Relaxed structures from a DFT study of the reaction N-H* + AlH3(NMe3) → N-AlH2(NMe3)* + H2 (first ligand exchange) on AlN(10-10), with one NH2 on each top Al and one H on each top N

They can include metastable forms, forms that only their symmetry keeps from distorting, and reference structures, such as a clean host or a free molecule. Many lattices were held, and may come from another functional. Learned potentials proposed many of the starting structures, and made any amorphous part.

A slab (49 Al, 3 C, 46 H and 61 N atoms), relaxed in r2SCAN+rVV10 with the first 72 atoms held:
159
Lattice="10.556 0 0 -4.6852 8.7729 0 0 0 32.5" pbc="T T F"
H 1.182 0.505 6
H 3.919 1.971 6
H 6.657 3.428 6
H -1.161 4.895 6
H 1.577 6.352 6
H 4.315 7.818 6
H 2.739 0.37 6.476
H 5.476 1.83 6.475
H 8.215 3.294 6.476
H 0.396 4.754 6.476
H 3.135 6.218 6.476
H 5.872 7.679 6.476
N 1.778 0.233 6.77
N 4.515 1.695 6.77
N 7.253 3.156 6.771
N -0.566 4.62 6.77
N 2.173 6.081 6.771
N 4.91 7.544 6.77
H 8.093 1.277 7.665
H 0.274 2.738 7.665
H 3.012 4.201 7.665
H 5.75 5.662 7.665
H -2.068 7.125 7.665
H 0.67 8.586 7.665
Al 1.391 0.721 8.49
Al 4.128 2.183 8.49
Al 6.866 3.645 8.49
Al -0.952 5.107 8.49
Al 1.786 6.569 8.49
Al 4.524 8.031 8.49
N 8.298 0.921 8.607
N 0.48 2.384 8.607
N 3.218 3.846 8.607
N 5.956 5.308 8.607
N -1.863 6.77 8.607
N 0.875 8.232 8.607
N 3.023 0.95 9.423
N 5.761 2.412 9.423
N -2.057 3.875 9.423
N 0.681 5.337 9.423
N 3.418 6.799 9.423
N -4.4 8.261 9.423
Al 6.633 0.752 9.457
Al 9.371 2.214 9.457
Al 1.553 3.676 9.457
Al 4.29 5.138 9.457
Al 7.028 6.6 9.457
Al -0.79 8.062 9.457
Al 0.003 0.001 11.213
N 6.924 0.212 11.232
Al 2.741 1.463 11.213
N -0.894 1.674 11.232
Al 5.479 2.925 11.213
N 1.843 3.136 11.232
Al -2.339 4.387 11.213
N 4.581 4.598 11.232
Al 0.398 5.849 11.213
N -3.237 6.06 11.232
Al 3.136 7.311 11.213
N -0.499 7.522 11.232
Al 5.278 0.001 12.131
N 1.648 0.213 12.116
Al 8.016 1.463 12.131
N 4.386 1.676 12.116
Al 0.198 2.925 12.131
N 7.124 3.138 12.116
Al 2.936 4.387 12.131
N -0.694 4.6 12.116
Al 5.673 5.849 12.131
N 2.043 6.062 12.116
Al -2.145 7.311 12.131
N 4.781 7.524 12.116
Al 1.373 0.733 13.908
N 8.295 0.945 13.918
Al 4.109 2.193 13.906
N 0.476 2.404 13.919
Al 6.845 3.655 13.907
N 3.215 3.866 13.917
Al -0.974 5.119 13.904
N 5.953 5.329 13.92
Al 1.767 6.578 13.905
N -1.869 6.793 13.917
Al 4.504 8.044 13.904
N 0.871 8.254 13.921
Al 6.652 0.729 14.819
N 3.022 0.942 14.812
Al -1.172 2.194 14.819
N 5.752 2.401 14.812
Al 1.566 3.658 14.812
N 8.49 3.867 14.805
Al 4.304 5.121 14.812
N 0.67 5.328 14.791
Al -3.512 6.582 14.819
N 3.416 6.795 14.791
Al -0.775 8.036 14.819
N -4.404 8.256 14.805
Al 10.537 0.023 16.578
N 6.936 0.218 16.608
Al 2.736 1.479 16.588
N 9.654 1.674 16.612
Al 5.466 2.937 16.588
N 1.853 3.132 16.603
Al -2.348 4.417 16.578
N 4.582 4.589 16.603
Al 0.418 5.874 16.581
N -3.23 6.069 16.612
Al 3.101 7.308 16.58
N -0.507 7.517 16.608
N 1.645 0.202 17.429
N 7.133 3.133 17.429
N -0.678 4.575 17.395
N 2.033 6.079 17.431
N 4.79 7.496 17.395
Al 8.015 1.454 17.545
N 4.413 1.623 17.464
Al 0.21 2.902 17.52
Al 2.909 4.439 17.46
Al 5.687 5.827 17.52
Al -2.136 7.309 17.545
Al 0.633 8.699 17.521
H 1.499 0.572 18.378
H 4.242 1.947 18.421
H 6.907 3.46 18.377
H -0.739 4.868 18.377
H 4.58 7.709 18.377
N 8.072 1.091 19.332
N 0.489 2.422 19.274
N 2.978 4.309 19.326
N 5.932 5.331 19.275
N -1.863 7.056 19.331
N 0.96 8.093 19.277
Al 1.93 6.272 19.411
H -0.186 1.747 19.623
H 6.869 5.522 19.621
H 6.21 0.04 19.734
H 2.464 3.522 19.715
H 3.918 4.3 19.717
H 0.539 5.43 19.732
H -1.211 6.398 19.747
H 3.401 6.959 19.74
H 0.049 8.029 19.738
H 8.265 0.186 19.751
H 0.472 3.204 19.925
H 5.291 5.779 19.926
H 8.256 1.821 20.008
H -2.563 7.315 20.014
N 1.813 6.461 21.835
H -0.117 5.654 21.902
H -0.052 7.425 21.915
H 3.564 7.602 21.94
H 2.064 8.544 21.935
H 1.911 4.374 21.99
H 3.48 5.202 21.999
C 0.425 6.517 22.292
C 2.539 7.636 22.314
C 2.449 5.252 22.354
H 0.368 6.519 23.393
H 2.552 7.677 23.415
H 2.448 5.241 23.457

A slab (49 Al, 3 C, 46 H and 61 N atoms), relaxed in r2SCAN+rVV10 with the first 72 atoms held:
159
Lattice="10.556 0 0 -4.6852 8.7729 0 0 0 32.5" pbc="T T F"
H 1.182 0.505 6
H 3.919 1.971 6
H 6.657 3.428 6
H -1.161 4.895 6
H 1.577 6.352 6
H 4.315 7.818 6
H 2.739 0.37 6.476
H 5.476 1.83 6.475
H 8.215 3.294 6.476
H 0.396 4.754 6.476
H 3.135 6.218 6.476
H 5.872 7.679 6.476
N 1.778 0.233 6.77
N 4.515 1.695 6.77
N 7.253 3.156 6.771
N -0.566 4.62 6.77
N 2.173 6.081 6.771
N 4.91 7.544 6.77
H 8.093 1.277 7.665
H 0.274 2.738 7.665
H 3.012 4.201 7.665
H 5.75 5.662 7.665
H -2.068 7.125 7.665
H 0.67 8.586 7.665
Al 1.391 0.721 8.49
Al 4.128 2.183 8.49
Al 6.866 3.645 8.49
Al -0.952 5.107 8.49
Al 1.786 6.569 8.49
Al 4.524 8.031 8.49
N 8.298 0.921 8.607
N 0.48 2.384 8.607
N 3.218 3.846 8.607
N 5.956 5.308 8.607
N -1.863 6.77 8.607
N 0.875 8.232 8.607
N 3.023 0.95 9.423
N 5.761 2.412 9.423
N -2.057 3.875 9.423
N 0.681 5.337 9.423
N 3.418 6.799 9.423
N -4.4 8.261 9.423
Al 6.633 0.752 9.457
Al 9.371 2.214 9.457
Al 1.553 3.676 9.457
Al 4.29 5.138 9.457
Al 7.028 6.6 9.457
Al -0.79 8.062 9.457
Al 0.003 0.001 11.213
N 6.924 0.212 11.232
Al 2.741 1.463 11.213
N -0.894 1.674 11.232
Al 5.479 2.925 11.213
N 1.843 3.136 11.232
Al -2.339 4.387 11.213
N 4.581 4.598 11.232
Al 0.398 5.849 11.213
N -3.237 6.06 11.232
Al 3.136 7.311 11.213
N -0.499 7.522 11.232
Al 5.278 0.001 12.131
N 1.648 0.213 12.116
Al 8.016 1.463 12.131
N 4.386 1.676 12.116
Al 0.198 2.925 12.131
N 7.124 3.138 12.116
Al 2.936 4.387 12.131
N -0.694 4.6 12.116
Al 5.673 5.849 12.131
N 2.043 6.062 12.116
Al -2.145 7.311 12.131
N 4.781 7.524 12.116
Al 1.373 0.732 13.907
N 8.295 0.945 13.917
Al 4.109 2.193 13.906
N 0.475 2.403 13.92
Al 6.844 3.654 13.907
N 3.215 3.865 13.917
Al -0.974 5.119 13.904
N 5.953 5.329 13.92
Al 1.767 6.579 13.904
N -1.869 6.792 13.917
Al 4.504 8.044 13.904
N 0.871 8.254 13.921
Al 6.652 0.729 14.819
N 3.021 0.942 14.812
Al -1.172 2.193 14.819
N 5.752 2.401 14.811
Al 1.565 3.658 14.812
N 8.489 3.867 14.804
Al 4.304 5.121 14.812
N 0.669 5.328 14.79
Al -3.512 6.582 14.819
N 3.416 6.795 14.79
Al -0.776 8.037 14.819
N -4.404 8.256 14.805
Al 10.536 0.023 16.579
N 6.935 0.218 16.607
Al 2.735 1.478 16.589
N 9.653 1.674 16.612
Al 5.464 2.937 16.588
N 1.853 3.131 16.603
Al -2.349 4.417 16.577
N 4.582 4.589 16.603
Al 0.417 5.874 16.579
N -3.231 6.069 16.611
Al 3.101 7.309 16.579
N -0.509 7.517 16.607
N 1.644 0.202 17.431
N 7.132 3.135 17.429
N -0.679 4.576 17.394
N 2.033 6.079 17.428
N 4.789 7.497 17.395
Al 8.013 1.456 17.544
N 4.412 1.623 17.464
Al 0.21 2.903 17.52
Al 2.907 4.44 17.458
Al 5.685 5.827 17.519
Al -2.137 7.308 17.545
Al 0.633 8.699 17.519
H 1.497 0.574 18.378
H 4.24 1.945 18.421
H 6.906 3.461 18.377
H -0.735 4.869 18.376
H 4.576 7.706 18.377
N 8.068 1.095 19.332
N 0.486 2.424 19.275
N 2.98 4.314 19.325
N 5.93 5.33 19.274
N -1.866 7.054 19.331
N 0.955 8.089 19.275
Al 1.932 6.268 19.412
H -0.198 1.757 19.622
H 6.868 5.52 19.619
H 6.198 0.038 19.737
H 2.468 3.527 19.719
H 3.923 4.303 19.709
H 0.539 5.424 19.726
H -1.224 6.388 19.748
H 3.404 6.963 19.728
H 0.04 8.018 19.728
H 8.263 0.191 19.751
H 0.472 3.209 19.923
H 5.292 5.786 19.924
H 8.244 1.826 20.009
H -2.565 7.32 20.012
N 1.823 6.452 21.81
H -0.112 5.66 21.883
H -0.035 7.43 21.883
H 3.586 7.575 21.916
H 2.098 8.533 21.88
H 1.904 4.365 21.984
H 3.48 5.18 21.996
C 2.447 5.241 22.344
C 0.435 6.522 22.267
C 2.558 7.627 22.278
H 2.437 5.242 23.446
H 0.379 6.532 23.367
H 2.559 7.683 23.378

A slab (49 Al, 3 C, 46 H and 61 N atoms), relaxed in r2SCAN+rVV10 with the first 72 atoms held:
159
Lattice="10.556 0 0 -4.6852 8.7729 0 0 0 32.5" pbc="T T F"
H 1.182 0.505 6
H 3.919 1.971 6
H 6.657 3.428 6
H -1.161 4.895 6
H 1.577 6.352 6
H 4.315 7.818 6
H 2.739 0.37 6.476
H 5.476 1.83 6.475
H 8.215 3.294 6.476
H 0.396 4.754 6.476
H 3.135 6.218 6.476
H 5.872 7.679 6.476
N 1.778 0.233 6.77
N 4.515 1.695 6.77
N 7.253 3.156 6.771
N -0.566 4.62 6.77
N 2.173 6.081 6.771
N 4.91 7.544 6.77
H 8.093 1.277 7.665
H 0.274 2.738 7.665
H 3.012 4.201 7.665
H 5.75 5.662 7.665
H -2.068 7.125 7.665
H 0.67 8.586 7.665
Al 1.391 0.721 8.49
Al 4.128 2.183 8.49
Al 6.866 3.645 8.49
Al -0.952 5.107 8.49
Al 1.786 6.569 8.49
Al 4.524 8.031 8.49
N 8.298 0.921 8.607
N 0.48 2.384 8.607
N 3.218 3.846 8.607
N 5.956 5.308 8.607
N -1.863 6.77 8.607
N 0.875 8.232 8.607
N 3.023 0.95 9.423
N 5.761 2.412 9.423
N -2.057 3.875 9.423
N 0.681 5.337 9.423
N 3.418 6.799 9.423
N -4.4 8.261 9.423
Al 6.633 0.752 9.457
Al 9.371 2.214 9.457
Al 1.553 3.676 9.457
Al 4.29 5.138 9.457
Al 7.028 6.6 9.457
Al -0.79 8.062 9.457
Al 0.003 0.001 11.213
N 6.924 0.212 11.232
Al 2.741 1.463 11.213
N -0.894 1.674 11.232
Al 5.479 2.925 11.213
N 1.843 3.136 11.232
Al -2.339 4.387 11.213
N 4.581 4.598 11.232
Al 0.398 5.849 11.213
N -3.237 6.06 11.232
Al 3.136 7.311 11.213
N -0.499 7.522 11.232
Al 5.278 0.001 12.131
N 1.648 0.213 12.116
Al 8.016 1.463 12.131
N 4.386 1.676 12.116
Al 0.198 2.925 12.131
N 7.124 3.138 12.116
Al 2.936 4.387 12.131
N -0.694 4.6 12.116
Al 5.673 5.849 12.131
N 2.043 6.062 12.116
Al -2.145 7.311 12.131
N 4.781 7.524 12.116
Al 1.37 0.732 13.905
N 8.296 0.944 13.915
Al 4.109 2.193 13.903
N 0.476 2.406 13.921
Al 6.847 3.658 13.905
N 3.214 3.866 13.919
Al -0.969 5.12 13.908
N 5.952 5.33 13.92
Al 1.766 6.578 13.908
N -1.868 6.79 13.916
Al 4.501 8.041 13.906
N 0.872 8.253 13.919
Al 6.654 0.729 14.812
N 3.019 0.941 14.799
Al -1.172 2.194 14.818
N 5.757 2.403 14.8
Al 1.567 3.659 14.82
N -2.062 3.87 14.805
Al 4.303 5.121 14.818
N 0.674 5.331 14.809
Al -3.511 6.582 14.819
N 3.41 6.793 14.805
Al -0.776 8.035 14.814
N 6.147 8.253 14.801
Al 10.541 0.024 16.574
N 6.935 0.208 16.602
Al 2.726 1.488 16.573
N 9.646 1.673 16.609
Al 5.459 2.95 16.57
N 1.844 3.145 16.61
Al -2.346 4.417 16.578
N 4.582 4.606 16.606
Al 0.43 5.863 16.605
N -3.222 6.07 16.611
Al 3.103 7.296 16.597
N -0.494 7.508 16.602
N 1.655 0.194 17.406
N 4.404 1.64 17.412
N 7.127 3.135 17.415
N -0.679 4.572 17.427
N 4.789 7.504 17.412
Al 8.004 1.461 17.532
Al 0.213 2.888 17.528
Al 2.935 4.4 17.532
Al 5.694 5.832 17.522
N 2.043 6.068 17.514
Al -2.129 7.317 17.537
Al 0.605 8.754 17.469
H 1.445 0.612 18.33
H 4.168 2.027 18.342
H 6.895 3.483 18.357
H -0.783 4.838 18.41
H 4.622 7.736 18.395
N 0.471 2.242 19.215
N 3.347 3.792 19.213
N 8.026 1.138 19.333
N 6.017 5.345 19.264
N -1.837 7.078 19.329
N 0.9 8.222 19.252
Al 1.845 6.535 19.402
H 4.268 4.028 19.572
H 6.931 5.64 19.597
H 6.148 0.187 19.689
H -0.343 1.86 19.683
H -0.021 8.147 19.695
H 8.328 0.291 19.799
H -1.249 6.387 19.781
H 1.052 2.71 19.895
H 0.807 5.405 19.93
H 3.363 6.871 19.866
H 8.085 1.908 19.987
H 2.698 3.804 19.988
H 5.337 5.66 19.95
H -2.506 7.425 20.004
H 6.66 0.261 21.944
H -0.254 6.182 22.034
N 1.682 6.957 21.97
H -0.161 7.956 22.001
H 3.456 8.057 21.987
H 3.324 5.673 22.127
H 1.736 4.881 22.187
C 0.297 7.05 22.406
C 2.435 8.138 22.368
C 2.304 5.757 22.511
H 0.211 7.079 23.506
H 2.475 8.252 23.465
H 2.337 5.772 23.614

A slab (49 Al, 3 C, 46 H and 61 N atoms), relaxed in r2SCAN+rVV10 with the first 72 atoms held:
159
Lattice="10.556 0 0 -4.6852 8.7729 0 0 0 32.5" pbc="T T F"
H 1.182 0.505 6
H 3.92 1.971 6
H 6.657 3.428 6
H -1.161 4.895 6
H 1.577 6.352 6
H 4.315 7.818 6
H 2.739 0.37 6.476
H 5.476 1.83 6.475
H 8.215 3.294 6.476
H 0.396 4.754 6.476
H 3.135 6.218 6.476
H 5.872 7.679 6.476
N 1.778 0.233 6.77
N 4.515 1.695 6.77
N 7.253 3.156 6.77
N -0.566 4.62 6.77
N 2.173 6.081 6.771
N 4.91 7.544 6.77
H 8.093 1.277 7.665
H 0.274 2.738 7.665
H 3.012 4.201 7.665
H 5.75 5.662 7.665
H -2.068 7.125 7.665
H 0.67 8.586 7.665
Al 1.391 0.721 8.49
Al 4.128 2.183 8.49
Al 6.866 3.645 8.49
Al -0.952 5.107 8.49
Al 1.786 6.569 8.49
Al 4.524 8.031 8.49
N 8.298 0.921 8.608
N 0.48 2.384 8.607
N 3.218 3.846 8.607
N 5.956 5.308 8.607
N -1.863 6.77 8.607
N 0.875 8.232 8.607
N 3.023 0.95 9.423
N 5.761 2.412 9.423
N -2.057 3.875 9.423
N 0.681 5.337 9.423
N 3.418 6.799 9.423
N -4.4 8.261 9.423
Al 6.633 0.752 9.457
Al 9.371 2.214 9.457
Al 1.553 3.676 9.457
Al 4.29 5.138 9.457
Al 7.028 6.6 9.457
Al -0.79 8.062 9.457
Al 0.003 0.001 11.213
N 6.924 0.212 11.232
Al 2.741 1.463 11.213
N -0.894 1.674 11.232
Al 5.479 2.925 11.213
N 1.844 3.136 11.232
Al -2.339 4.387 11.213
N 4.581 4.598 11.232
Al 0.398 5.849 11.213
N -3.237 6.06 11.232
Al 3.136 7.311 11.213
N -0.499 7.522 11.232
Al 5.278 0.001 12.131
N 1.648 0.214 12.116
Al 8.016 1.463 12.131
N 4.386 1.676 12.116
Al 0.198 2.925 12.131
N 7.124 3.138 12.116
Al 2.936 4.387 12.131
N -0.694 4.6 12.116
Al 5.673 5.849 12.131
N 2.043 6.062 12.116
Al -2.145 7.311 12.131
N 4.781 7.524 12.116
Al 1.368 0.732 13.904
N 8.296 0.943 13.92
Al 4.109 2.192 13.904
N 0.474 2.406 13.918
Al 6.847 3.658 13.904
N 3.214 3.868 13.921
Al -0.97 5.119 13.908
N 5.952 5.332 13.918
Al 1.766 6.579 13.906
N -1.867 6.79 13.92
Al 4.502 8.041 13.907
N 0.872 8.252 13.917
Al 6.647 0.735 14.812
N 3.012 0.941 14.791
Al -1.169 2.196 14.819
N 5.759 2.409 14.79
Al 1.567 3.651 14.819
N -2.061 3.87 14.805
Al 4.31 5.116 14.819
N 0.679 5.329 14.812
Al -3.515 6.58 14.82
N 3.41 6.788 14.812
Al -0.777 8.044 14.812
N 6.147 8.254 14.805
Al -0.006 0.031 16.578
N 6.925 0.203 16.603
Al 2.76 1.489 16.579
N -0.888 1.683 16.611
Al 5.444 2.923 16.579
N 1.834 3.132 16.607
Al 8.194 4.41 16.578
N 4.593 4.606 16.608
Al 0.393 5.865 16.589
N 7.312 6.062 16.612
Al 3.122 7.323 16.589
N -0.49 7.518 16.603
N 1.663 0.191 17.395
N 4.376 1.693 17.428
N 7.132 3.111 17.394
N -0.698 4.59 17.432
N 4.789 7.522 17.43
Al 5.251 0.054 17.457
Al 8.028 1.442 17.519
Al 0.206 2.923 17.545
Al 2.976 4.313 17.519
Al 5.672 5.843 17.545
N 2.07 6.01 17.465
Al -2.132 7.291 17.52
H 1.604 0.484 18.377
H 6.92 3.32 18.376
H -0.845 4.96 18.38
H 1.897 6.331 18.422
H 4.564 7.849 18.379
N 8.271 0.949 19.274
N 0.479 2.664 19.33
N 3.305 3.706 19.275
N 5.729 5.479 19.332
N -1.857 6.816 19.277
N 0.635 8.7 19.324
Al 4.278 1.882 19.411
H 9.208 1.145 19.618
H -2.535 6.143 19.624
H 2.881 1.046 19.729
H 1.137 2.011 19.744
H 5.751 2.577 19.723
H 2.395 3.643 19.737
H 3.87 4.428 19.728
H 5.928 4.574 19.747
H 0.121 7.913 19.715
H 1.577 8.689 19.712
H 7.63 1.406 19.919
H -1.877 7.6 19.925
H -0.212 2.932 20.018
H 5.906 6.207 20.011
N 4.188 2.067 21.811
H 2.272 1.232 21.912
H 2.309 3.004 21.888
H 5.927 3.229 21.886
H 4.417 4.154 21.873
H 5.873 0.831 21.988
H -0.372 8.757 21.993
C 4.842 0.873 22.345
C 2.803 2.111 22.279
C 4.904 3.259 22.265
H 4.842 0.877 23.447
H 2.756 2.135 23.38
H 4.92 3.318 23.365

A slab (49 Al, 3 C, 46 H and 61 N atoms), relaxed in r2SCAN+rVV10 with the first 72 atoms held:
159
Lattice="10.556 0 0 -4.6852 8.7729 0 0 0 32.5" pbc="T T F"
H 1.182 0.505 6
H 3.919 1.971 6
H 6.657 3.428 6
H -1.161 4.895 6
H 1.577 6.352 6
H 4.315 7.818 6
H 2.739 0.37 6.476
H 5.476 1.83 6.475
H 8.215 3.294 6.476
H 0.396 4.754 6.476
H 3.135 6.218 6.476
H 5.872 7.679 6.476
N 1.778 0.233 6.77
N 4.515 1.695 6.77
N 7.253 3.156 6.771
N -0.566 4.62 6.77
N 2.173 6.081 6.771
N 4.91 7.544 6.77
H 8.093 1.277 7.665
H 0.274 2.738 7.665
H 3.012 4.201 7.665
H 5.75 5.662 7.665
H -2.068 7.125 7.665
H 0.67 8.586 7.665
Al 1.391 0.721 8.49
Al 4.128 2.183 8.49
Al 6.866 3.645 8.49
Al -0.952 5.107 8.49
Al 1.786 6.569 8.49
Al 4.524 8.031 8.49
N 8.298 0.921 8.607
N 0.48 2.384 8.607
N 3.218 3.846 8.607
N 5.956 5.308 8.607
N -1.863 6.77 8.607
N 0.875 8.232 8.607
N 3.023 0.95 9.423
N 5.761 2.412 9.423
N -2.057 3.875 9.423
N 0.681 5.337 9.423
N 3.418 6.799 9.423
N -4.4 8.261 9.423
Al 6.633 0.752 9.457
Al 9.371 2.214 9.457
Al 1.553 3.676 9.457
Al 4.29 5.138 9.457
Al 7.028 6.6 9.457
Al -0.79 8.062 9.457
Al 0.003 0.001 11.213
N 6.924 0.212 11.232
Al 2.741 1.463 11.213
N -0.894 1.674 11.232
Al 5.479 2.925 11.213
N 1.843 3.136 11.232
Al -2.339 4.387 11.213
N 4.581 4.598 11.232
Al 0.398 5.849 11.213
N -3.237 6.06 11.232
Al 3.136 7.311 11.213
N -0.499 7.522 11.232
Al 5.278 0.001 12.131
N 1.648 0.213 12.116
Al 8.016 1.463 12.131
N 4.386 1.676 12.116
Al 0.198 2.925 12.131
N 7.124 3.138 12.116
Al 2.936 4.387 12.131
N -0.694 4.6 12.116
Al 5.673 5.849 12.131
N 2.043 6.062 12.116
Al -2.145 7.311 12.131
N 4.781 7.524 12.116
Al 1.372 0.731 13.907
N 8.294 0.946 13.916
Al 4.108 2.193 13.906
N 0.475 2.403 13.919
Al 6.846 3.656 13.907
N 3.214 3.867 13.918
Al -0.974 5.119 13.905
N 5.954 5.329 13.918
Al 1.765 6.578 13.905
N -1.868 6.792 13.917
Al 4.503 8.045 13.903
N 0.871 8.253 13.92
Al 6.651 0.731 14.816
N 3.022 0.942 14.807
Al 9.383 2.193 14.82
N 5.753 2.404 14.81
Al 1.564 3.655 14.813
N -2.064 3.868 14.807
Al 4.306 5.122 14.811
N 0.67 5.327 14.798
Al -3.511 6.581 14.821
N 3.415 6.795 14.793
Al -0.776 8.037 14.819
N -4.408 8.254 14.803
Al 10.54 0.023 16.578
N 6.932 0.22 16.603
Al 2.73 1.469 16.586
N 9.65 1.674 16.609
Al 5.466 2.942 16.585
N 1.85 3.127 16.603
Al -2.345 4.417 16.582
N 4.586 4.597 16.601
Al 0.414 5.877 16.585
N -3.229 6.066 16.611
Al 3.1 7.316 16.576
N -0.505 7.519 16.607
N 1.65 0.184 17.421
N 7.132 3.136 17.431
N -0.672 4.576 17.419
N 2.039 6.075 17.432
N 4.78 7.503 17.411
Al 8.012 1.455 17.545
N 4.406 1.635 17.456
Al 0.213 2.893 17.53
Al 2.914 4.419 17.455
Al 5.689 5.834 17.523
Al 0.625 8.717 17.516
Al -2.131 7.303 17.554
H 1.443 0.608 18.343
H 4.228 1.953 18.413
H 6.908 3.461 18.38
H -0.793 4.853 18.398
H 4.614 7.756 18.39
N 0.483 2.262 19.213
N 8.093 1.107 19.329
N 3.057 4.368 19.302
N 5.949 5.361 19.28
N -1.845 6.982 19.325
N 0.968 8.105 19.252
Al 1.985 6.276 19.361
H -0.323 1.786 19.609
H 4.026 4.438 19.613
H 6.907 5.507 19.591
H 6.221 0.028 19.738
H 8.242 0.217 19.793
H -1.135 6.403 19.761
H 0.086 7.996 19.752
H 2.612 3.692 19.923
H 8.123 1.846 20.019
H 0.941 2.776 19.956
H 5.359 5.827 19.965
H -2.518 7.255 20.029
H 0.731 5.55 20.112
H 3.289 6.989 20.054
H 3.167 0.885 20.502
H 4.418 2.13 20.754
C 3.605 1.573 21.233
H 1.077 1.055 21.65
N 2.587 2.498 21.703
H 4.045 0.973 22.051
H 3.947 4.045 22.076
C 1.5 1.781 22.349
H 0.713 2.484 22.636
C 3.154 3.499 22.593
H 2.379 4.214 22.88
H 1.835 1.243 23.254
H 3.58 3.053 23.511

A slab (49 Al, 3 C, 48 H and 61 N atoms), relaxed in r2SCAN+rVV10 with the first 72 atoms held:
161
Lattice="10.556 0 0 -4.6852 8.7729 0 0 0 32.5" pbc="T T F"
H 1.182 0.505 6
H 3.919 1.971 6
H 6.657 3.428 6
H -1.161 4.895 6
H 1.577 6.352 6
H 4.315 7.818 6
H 2.739 0.37 6.476
H 5.476 1.83 6.475
H 8.215 3.294 6.476
H 0.396 4.754 6.476
H 3.135 6.218 6.476
H 5.872 7.679 6.476
N 1.778 0.233 6.77
N 4.515 1.695 6.77
N 7.253 3.156 6.771
N -0.566 4.62 6.77
N 2.173 6.081 6.771
N 4.91 7.544 6.77
H 8.093 1.277 7.665
H 0.274 2.738 7.665
H 3.012 4.201 7.665
H 5.75 5.662 7.665
H -2.068 7.125 7.665
H 0.67 8.586 7.665
Al 1.391 0.721 8.49
Al 4.128 2.183 8.49
Al 6.866 3.645 8.49
Al -0.952 5.107 8.49
Al 1.786 6.569 8.49
Al 4.524 8.031 8.49
N 8.298 0.921 8.607
N 0.48 2.384 8.607
N 3.218 3.846 8.607
N 5.956 5.308 8.607
N -1.863 6.77 8.607
N 0.875 8.232 8.607
N 3.023 0.95 9.423
N 5.761 2.412 9.423
N -2.057 3.875 9.423
N 0.681 5.337 9.423
N 3.418 6.799 9.423
N -4.4 8.261 9.423
Al 6.633 0.752 9.457
Al 9.371 2.214 9.457
Al 1.553 3.676 9.457
Al 4.29 5.138 9.457
Al 7.028 6.6 9.457
Al -0.79 8.062 9.457
Al 0.003 0.001 11.213
N 6.924 0.212 11.232
Al 2.741 1.463 11.213
N -0.894 1.674 11.232
Al 5.479 2.925 11.213
N 1.843 3.136 11.232
Al -2.339 4.387 11.213
N 4.581 4.598 11.232
Al 0.398 5.849 11.213
N -3.237 6.06 11.232
Al 3.136 7.311 11.213
N -0.499 7.522 11.232
Al 5.278 0.001 12.131
N 1.648 0.213 12.116
Al 8.016 1.463 12.131
N 4.386 1.676 12.116
Al 0.198 2.925 12.131
N 7.124 3.138 12.116
Al 2.936 4.387 12.131
N -0.694 4.6 12.116
Al 5.673 5.849 12.131
N 2.043 6.062 12.116
Al -2.145 7.311 12.131
N 4.781 7.524 12.116
Al 1.369 0.731 13.904
N 8.295 0.944 13.916
Al 4.109 2.196 13.903
N 0.476 2.405 13.916
Al 6.848 3.657 13.908
N 3.215 3.869 13.918
Al -0.974 5.118 13.906
N 5.952 5.329 13.92
Al 1.767 6.58 13.906
N -1.867 6.792 13.919
Al 4.503 8.041 13.906
N 0.873 8.254 13.917
Al 6.651 0.731 14.816
N 3.02 0.941 14.798
Al -1.171 2.196 14.819
N 5.753 2.404 14.804
Al 1.567 3.657 14.815
N -2.064 3.872 14.813
Al 4.307 5.118 14.825
N 0.671 5.33 14.799
Al -3.512 6.577 14.822
N 3.411 6.792 14.808
Al -0.772 8.04 14.813
N -4.405 8.251 14.801
Al -0.011 0.024 16.574
N 6.927 0.218 16.604
Al 2.721 1.488 16.566
N -0.893 1.677 16.6
Al 5.473 2.949 16.58
N 1.849 3.138 16.599
Al 8.203 4.404 16.599
N 4.589 4.599 16.614
Al 0.388 5.861 16.576
N -3.23 6.065 16.616
Al 3.124 7.333 16.589
N -0.493 7.524 16.606
N 1.661 0.199 17.417
N 4.388 1.654 17.423
N 7.13 3.108 17.434
N -0.683 4.577 17.434
N 2.05 6.044 17.418
N 4.796 7.507 17.42
Al 8.035 1.448 17.543
Al 0.215 2.898 17.536
Al 2.951 4.374 17.532
Al -2.132 7.309 17.515
Al 0.611 8.752 17.519
Al 5.689 5.836 17.554
H 1.425 0.574 18.352
H 4.207 1.949 18.385
H 6.925 3.51 18.366
H -0.691 4.888 18.416
H 1.781 6.234 18.401
H 4.58 7.841 18.37
N 0.538 2.322 19.244
N 8.377 0.907 19.254
N 3.14 4.072 19.313
N 5.954 5.255 19.26
N -1.875 6.944 19.322
N 0.888 8.372 19.318
H 1.893 8.302 19.49
H 9.341 1.002 19.565
H 1.447 2.635 19.578
H -2.194 6.02 19.606
H 5.078 4.954 19.684
H 0.639 5.753 19.744
H 5.249 0.34 19.941
H 3.67 3.409 19.86
H 2.399 4.458 19.892
H -2.409 7.581 19.915
H 7.792 1.226 20.017
H -0.121 2.589 19.969
H 6.455 5.787 19.959
Al -0.201 6.937 20.634
H 2.999 6.465 20.736
H 2.857 8.13 21.345
H -0.692 8.398 21.303
H -1.068 5.886 21.585
C 2.791 7.077 21.619
H 1.583 4.701 21.772
N 1.451 6.77 22.134
H 3.561 6.871 22.377
C 1.44 5.378 22.615
H 1.169 8.695 22.932
H 0.468 5.163 23.055
C 1.144 7.658 23.266
H 2.24 5.221 23.352
H 0.136 7.441 23.62
H 1.868 7.511 24.081
